DFT results

We ran r2SCAN on MgCd₃S₂TeSe in Cm and found that its average volume per atom is 27.8 Å³ per atom.

We ran PBEsol on Tl₂PdCl₃Br in Amm2 (uniaxial [001] strain of -0.8%) and found that its average volume per atom is 30.2 Å³ per atom.